First-principles data

B3LYP-D4/C-PCM predicts that the first transition state in the aqueous cleavage of the Ge-Ge bond of Ge(GeH3)3-GeH3 (a cluster model of germanium) by water (helped by NH3) (3 further explicit waters, etchant at 1 mol/L, direct path with no adduct; at this point: Ge-O forms, Ge-Ge breaks and 2 H transfers) has a germanium–germanium separation along the bond to the leaving group of 2.752 Å, a modulus of the imaginary frequency ωi of 56 cm⁻¹, a Ge···O distance for the bond being formed of 2.112 Å and an attack angle relative to the bond to the leaving group of 178 °. r2SCAN on HSE06 geometries predicts that Hf_Al-Zr_Al in α-aluminium oxide (charge +1, spin 1/2, about C3 symmetry, nucleus: Zr with 6 O at 2.02 to 2.18 Å, part of the defect and with the most spin) (remark: not checked against measurements) has a CQ(⁹¹Zr) of -16.6 MHz. transition-state theory on HSE06-D3(BJ)//r2SCAN+rVV10 gives the reaction O-H* + InMe3 → O-InMe2* + CH4 (first ligand exchange) on hydroxylated monoclinic HfO2(-111), with 2.3 terminal OH, 2.3 bridging OH and 2.3 H2O per nm² (1.31 nm² cell) (remark: r2SCAN+rVV10 missed its lab check on barriers) a log10 of the reaction rate per free site in s⁻¹ from the gas at 1 Torr and 300 °C of 3.9 and a log10 of the reaction rate per free site in s⁻¹ from the gas at 1 Torr and 400 °C of 3.3. r2SCAN-D4//ωB97X-D3(BJ) predicts that the prereaction complex for the ligand exchange Si(CH3)3(OCH3)(g) + Al(CH3)3(g) → Si(CH3)4(g) + Al(CH3O)(CH3)2(g) (singlet spin state) (remark: not checked against measurements) has an enthalpy at 298 K with respect to the infinitely separated reactants of -81.1 kJ/mol. r2SCAN+rVV10 predicts that a gain peak (mostly the scissor of CH2 bonded to C and Mo) in the infrared difference spectrum (after less before, reacting groups only, field normal to the surface, 20 cm-1 line width) of the step O-MoCl4* + AlEt3 → O-MoEtCl3* + AlEt2Cl (earlier: MoCl5 binds at O-H and loses Cl as HCl) on α-cristobalite SiO2(101) surface with 4.9 single silanol groups per nm² (lateral cell size 1.6 nm²) (remark: not checked against measurements; the product may have lower forms) has a gain in integrated IR intensity per cell, taken as that of one line of matching height of 4.4 km/mol. DFT-HSE06 gives C_O with added H near the a-HfO2/a-InGa3Zn2O8 interface (depth in a-HfO2 = 0.1 Å, relative to interface 1) (remark: one site in one model; one charge is only metastable; includes a wider rearrangement of the stack; its depth differs with its charge; this method missed its lab check) an ε(+5/+4) − E_VBM, a-InGa3Zn2O8 of 4.37 eV and an ε(+1/0) − E_VBM, a-InGa3Zn2O8 of 4.52 eV. LAK on r2SCAN geometries predicts that InAs (F-43m) with Hg on 3.12% of the In sites (5.6×10²⁰ cm⁻³) (periodic array of neutral dopants, at the undoped r2SCAN+rVV10 lattice, no spin-orbit coupling) (remark: not checked against measurements) has a doping-induced valence band edge shift (aligned at the host cores) of 0.116 eV, a remaining spectral weight at the top of the valence band of 93 %, a fraction of the valence band edge state on mercury of 3.9 %, a CBM energy of the doped crystal relative to the pristine CBM, after alignment at the host cores of 0.029 eV, a spectral weight retained by the conduction band edge of 100 % and a Hg share of the CB edge of 1.4 %. rev-vdW-DF2 gives an ordered monolayer of the phosphonic acid C7H9O3P (R-PO(OH)2 → RPO3H* + H*, R = benzyl, H* on a surface anion) on clean monoclinic WO3(001) (1.84 molecules/nm², 1 per cell) (remark: this kind of calculation missed its lab check; protons moved, so the layer isn't quite the equation's product) a d_SAM (top uncoated-surface atom to top adsorbate atom, excl. H) of 3.4 Å. r2SCAN+rVV10 predicts that the band of the bend of CH bonded to two C, Pt and Ru (mixed with the C-C stretch of CH bonded to two C, Pt and Ru; the 2nd highest in wavenumber of 8 such; 2 modes per cell) at the reacting site after the step Pt(MeCp)Me3 → C9H15Pt* + H* (Pt(MeCp)Me3 dissociates at a C-H bond of the ring's methyl) on clean Ru(0001) surface (lateral cell size 1.0 nm²) (remark: the product may have lower forms) has a contribution of the assigned motion to the band of 55 %. DFT-HSE06 predicts that Sr_Hf-Va_O in ordered Hf0.5Zr0.5O2 in Pc (polar o-phase, (001) planes stacked Hf/Zr/Hf/Zr, q = +1, spin state S = 1/2, O site with a first shell of 2 Hf + 1 Zr at d_avg = 2.11 Å, local symmetry ~C1) (remark: this charge is never the stable one) has a net unpaired spin on all hafnium atoms combined of -0.01 electrons, a net unpaired spin on all oxygen atoms combined of 1.03 electrons, a net unpaired spin on all strontium atoms combined of 0.01 electrons and a net unpaired spin on all zirconium atoms combined of -0.02 electrons. DFT-r2SCAN predicts that an O atom (bonded to 2 In, 1 Ga and 1 Zn; 2.84 Å from the defect) at interstitial H (charge +1; as a hydroxyl; nearest metals Ga at 2.4 Å, In at 2.6 Å, Ga at 2.7 Å, Ga at 3.1 Å and Ga at 3.2 Å) in a-In–Ga–Zn–O with cation ratio In:Ga:Zn = 3:2:1 (remark: not checked against measurements; a learned potential made the glass; includes a lasting rearrangement of the glass; without the cell's charged background, about 0.2 eV higher per unit of positive charge; with the core hole its sign may differ) has an O 1s binding energy shift in the initial-state approximation, relative to the O mean in the pristine film of -0.04 eV and a ΔEB(O 1s, initial state) with respect to the same site in the defect-free cell of 0.12 eV. RPBE//rev-vdW-DF2 gives HI adsorbed on Rh(111) precovered with 11.9 F per nm² (1.01 nm² cell) (remark: the same calculation in rev-vdW-DF2 missed its lab check on clean surfaces; an adsorbed state may be short-lived) an adsorption energy, with more negative values meaning stronger binding of 0.63 eV and a change in adsorbate binding energy from the clean surface (positive = weakened, negative = strengthened) of 0.78 eV. DFT-r2SCAN predicts that diffusion of the pair of substitutional C and a vacancy on N sites along the (11-21) twin boundary in WC-type TaN (remark: not checked against measurements) has a segregation energy relative to the same defect in bulk TaN (negative = favourable) of -1.45 eV. r2SCAN ΔSCF gives a random atom in a-In–Ga–Zn–O with cation ratio In:Ga:Zn = 2:1:3 (without defects) (remark: not checked against measurements; a learned potential made the glass) a mean In 3d core-level binding-energy shift over 14 sites (relative to the In mean in the defect-free film) of -0.05 eV, an In 3d binding energy minus its mean over In atoms in the defect-free film, lowest of 14 sites of -0.70 eV, a ΔBE(In 3d) relative to the In mean in the defect-free film (max of 14 sites) of 0.31 eV, a 1σ spread of the In 3d core-level binding-energy shift over 14 sites of 0.29 eV, an avg. ΔBE(In 3d) (4 sites bonded to 5 O, vs. mean In BE of the defect-free film) of 0.08 eV and an avg. ΔBE(In 3d) (9 sites bonded to 6 O, vs. mean In BE of the defect-free film) of -0.09 eV. HSE06 (relaxed in HSE06) + transition-state theory with r2SCAN prefactors predicts that interstitial H in amorphous In-Mg oxide (In:Mg = 5:1) (145-atom sample no. 5) (remark: a learned potential made the glass; the activation energy is too high, to judge by measurements on In-Ga-Zn oxides) has a log10 D (cm²/s) at 100 °C, q = +1 of -14.7, a log10 D (cm²/s) at 200 °C, q = +1 of -12.2, a log10 D (cm²/s) at 300 °C, q = +1 of -10.5 and a log10 D (cm²/s) at 400 °C, q = +1 of -9.4. DFT-r2SCAN predicts that a Zn atom (bonded to 3 O; to 4 O without the defect; 1.90 Å from the defect) at an O vacancy (charge 0; the missing O was bonded to 1 In and 3 Zn; nearest metals Zn at 1.7 Å, Zn at 1.9 Å, Zn at 2.0 Å, In at 2.6 Å and Zn at 3.1 Å) in amorphous In-Zn oxide (In:Zn = 1:5) (remark: such values missed their lab check; a learned potential made the glass; it may ionize in a larger cell) has a QCC C_Q for Zn-67 of -25.0 MHz and an EFG asymmetry parameter η of 0.53.